Y5CuGa4 (space group #123) | PET-MAD-S 1.6 (machine-learned potential) | heat of formation -0.56 eV per atom
FeAl6Ge2 (space group P-62m) | PET-OMat-S (machine-learned potential) | lowest zone-center optical phonon frequency (negative if imaginary) 68.40 cm-1
orthorhombic CV2 (110), film thickness 10.6 Å | DFT-LDA | E_vac − EF 3.38 eV
MgScTiS4 (space group #74) | BEEF-vdW | D(E) averaged from about 0.4 eV below to about 0.4 eV above EF 0.409 states/eV per atom | spin polarization around the Fermi energy 82.59 % | largest atomic spin magnetic moment 0.789 μ_B
Zr6GaBi2 (space group P-62m), (10-10) surface, 13.3 Å film | HSE | D(E) averaged from about 0.2 eV below to about 0.2 eV above EF 0.598 states/eV per atom
Mn6InGa3Al2 (space group #8) | GGA-PBEsol | atomic volume 13.4 Å3/atom
Zr4RuRh (space group P4/mmm), (110) surface, 9.3 Å film | GGA-PBEsol | E_vac − EF 3.93 eV
HP2-SiS2 (space group #14), substitutional bismuth impurity at the silicon site (Bi_Si) (site 1 of 3), on 1 of 12 sublattice sites | HSE12s (remark: doubtful: a missing or small moment may come from starting with too little spin, or none) | calculated largest Eg near the Fermi energy 2.276 eV | calculated energy of the lowest unoccupied state relative to the highest occupied state 0.000 eV | M_tot per cell 0.000 μ_B | largest atomic spin magnetic moment 0.000 μ_B
Tl2TiCl2Br4 (001) (space group #12), film thickness 11.7 Å | vdW-DF2 (remark: doubtful: it includes the strain energy of another functional's geometry) | surface energy 0.15 J/m^2
Co4NiCu (space group P3m1) | MACE-MPA-0 (machine-learned potential) | bulk modulus B0 188 GPa
chalcopyrite CuBSe2, substitutional iodine impurity at the selenium site (I_Se), on 1 of 16 sublattice sites | PET-OMat-S (machine-learned potential) | ΔE_sub 2.00 eV
BaMg5Pt2 (010) (space group #71), film thickness 12.2 Å | HISS | D(E) averaged from about 0.2 eV below to about 0.2 eV above EF 0.465 states/eV per atom
Y2SnC (space group R-3m), neutral Sn vacancy, 28-atom cell | GGA-PBEsol | D(E) averaged from about 0.4 eV below to about 0.4 eV above EF 0.396 states/eV per atom
Hf10Ga6C (11-20) (space group #162), film thickness 7.9 Å | HISS | D(E) averaged from about 0.2 eV below to about 0.2 eV above EF 0.538 states/eV per atom
TiFe2Rh (space group #216) | r²SCAN (remark: doubtful) | total magnetic moment per atom 1.21 μB per atom
ilmenite-type ZnGeO3 (space group R-3), Sn substituting for Zn, 1 in 8 | PET-MAD-S 1.6 (machine-learned potential) | ΔE_sub 2.73 eV
Sc2Te3 (space group #2), substitutional zirconium impurity at the scandium site (Zr_Sc) (site 2 of 5), on 1 of 16 sublattice sites | PET-OMAD-S (machine-learned potential) | ΔE_sub 0.74 eV
Li2PbGeS3Se (space group Cm), (010) surface, 18.4 Å film | r²SCAN (remark: doubtful: it includes the strain energy of another functional's geometry) | surface energy 0.40 J/m^2
ordered Zn0.2Hg0.8Se0.4Te0.6 (space group #8) | r²SCAN | ρ 7.431 g/cm³ | avg. NN distance rNN 2.671 angstrom | cell length a 23.30 angstrom | lattice parameter b 4.455 angstrom | lattice parameter c 6.292 angstrom | lattice parameter β (conventional cell) 105.5 deg
ordered WS1.5Te0.5 (space group #8), atomically thin sheet, layer count 3 | r2SCAN+D3(BJ)-ATM+SOC (remark: doubtful) | E_vac − EF 5.79 eV
Ag2GeSTe2 (100) (space group #36), film thickness 6.5 Å | GGA-PBEsol | electron affinity χ 4.37 eV
BaGeP2 (space group I-42d), (110) surface, 20.3 Å film | DFT-LDA (remark: doubtful: it includes the strain energy of another functional's geometry) | surface energy 0.61 J/m^2
Ge-III (100), 8.9 Å slab, dangling bonds saturated with H | GGA-PBEsol | E_surf with the bulk solid and H2 molecules as reference states 0.480 J/m^2
ordered InAs0.375Sb0.625 (space group #2) | GGA-PBEsol | bulk modulus B0 59 GPa
Mg2GeO4 (010) (space group #55), film thickness 18.0 Å | HSE | electron affinity χ 2.40 eV
Mn2Zr2CGe2 (space group I4/mmm), (100) surface, 5.7 Å film | HSE03 (remark: doubtful: it includes the strain energy of another functional's geometry) | surface energy 1.75 J/m^2
ScRhTe (space group #216), substitutional ruthenium impurity at the rhodium site (Ru_Rh), on 1 of 8 sublattice sites | r²SCAN | ΔE_sub 1.34 eV
CaPtIn5 (space group #123) | mBEEF | D(E) averaged from about 0.4 eV below to about 0.4 eV above EF 0.325 states/eV per atom
CdZn2S3 (space group #157) | HSE | calculated minimum direct band gap 2.769 eV
SnGe6SeS4Te2 (space group Imm2) | GGA-PBEsol | heat of formation -0.19 eV per atom
NaAg5As2S8 (space group #6) | r²SCAN (remark: doubtful) | directional harmonic mean hole mass ⟨1/mh*⟩⁻¹ 0.621 m_e
Bi3SbS3Te3 (space group #8), neutral tellurium antisite on the sulfur site (Te_S) (next to 3 Bi and 3 Sb), 30-atom supercell, referenced to the pure elements | SevenNet-l3i5+D3(BJ) (machine-learned potential) | E_form 0.76 eV